Simulation summary

According to PBE+D3(BJ), AlVS4 [P-6m2] has an E_f of -0.7 eV/atom.
At the r²SCAN level, Sn3TiS4Te4 [C2/m] (+5.4% [100]/[010] shear strain) shows a mean distance to the closest neighbouring atom of 2.643 Å, a min. S–1NN distance of 2.434 Å and a largest S–ligand distance in the first coordination shell of 2.680 Å.